| crystal | space group | method | remark | E_form [eV/atom] |
|---|---|---|---|---|
| TiNb2RuN4 | P-3m1 | PBEsol | - | -0.9 |
| ZnCaAsI | R-3m | LDA | doubtful: it includes the strain energy of another functional's geometry | -1.1 |
| ordered Cs0.25Rb0.25Li0.5I | Imm2 | PET-OMat-S (machine-learned potential) | - | -1.5 |
| YIrSi3 | I4mm | OFR2 | - | -0.8 |